Calculated properties

Task: estimate the DFT-LDA result for hexagonal Ti6CoGa2 (P-62m, No. 189) (remark: doubtful: it includes the strain energy of another functional's geometry).
Answer: energy of formation -0.4 eV/atom

Task: estimate the RPA@r2SCAN result for trigonal Hf3Ta2TiN6 (P3m1, No. 156) (remark: doubtful: it includes the strain energy of another functional's geometry).
Answer: energy of formation -1.5 eV/atom